DFT results

r²SCAN on HSE06 geometries predicts that a missing O atom (v_O) in bixbyite In2O3 (charge state +1, total spin 1/2, approximate point group C1) (remark: probably depends on the cell's size) has a net spin magnetization summed over all In sites of 0.46 electrons and a net spin magnetization summed over all O sites of 0.54 electrons.